Computed values

Compound  Case  Functional  Remark  Result
amorphous MoO3 with 4.1 OH per nm² (a model of molybdenum's native oxide)  reaction O-H* + Hf(NO3)4 → O-Hf(NO3)3* + HNO3, 1.46 nm² cell  optB88-vdW//r²SCAN+rVV10  not checked against measurements; one patch of a glass that a learned potential made  reaction energy to the adsorbed products, relative to the separated reactants -0.85 eV
2×1-reconstructed Si(001), otherwise H-terminated  reaction PH2* + H* → PH* + H2(g) (elimination from an adsorbed fragment; the group's H leaves with the other site's H) at the two atoms of one dimer (Ge-PH2 and Ge-H), in-plane supercell area 2.36 nm²  r²SCAN+rVV10  not checked against measurements; the path's product lies well above the lowest  reaction energy ΔE before by-product desorption, products adsorbed 2.05 eV
amorphous SiO2 with 4.1 OH per nm²  reaction MeSO3H → O3SMe* + H* (by O-H scission, opening one of the surface's Si-O bonds; MeSO3H = methanesulfonic acid), 1.45 nm² cell  r²SCAN+rVV10  not checked against measurements; one patch of a glass that a learned potential made; the slab has a lower form  reaction energy to the adsorbed products, relative to the separated reactants -1.16 eV
clean Mo(110) surface  reaction HfI4 → HfI3* + I*, in-plane cell area 1.12 nm²  rev-vdW-DF2//r²SCAN+rVV10  not checked against measurements; the path is probably at a poor site  energy of the adsorbed products relative to the separated reactants, with surface annealing -4.87 eV